Simulation summary

ordered WSe0.25Te1.75 (space group P3m1), neutral Te vacancy (site 6 of 7), vs. pure elements, 36 atoms/cell by PBE (remark: doubtful: it includes the strain energy of another functional's geometry) -> formation energy 2.58 eV